Calculated properties

| crystal | space group | case | theory | result |
|---|---|---|---|---|
| YGaAl2N4 | C2/m, monoclinic | - | PBEsol | lowest zone-centre optic mode frequency (negative when imaginary) 116.6 cm-1; orientationally averaged electronic relative permittivity εr,∞ 7.676; mean long-wavelength refractive index 2.771 |
| MgZnHg6SeSTe6 | R3m, rhombohedral | biaxially strained by +1.5% in the (0001) plane | PBEsol | atomic volume 32 A^3/atom |
| HfCrCN | R3m | - | PBE | enthalpy of formation -0.7 eV/atom |
| Na2PtO2 | Immm, orthorhombic | - | HSE06@PBE | computed energy gap 3.1 eV |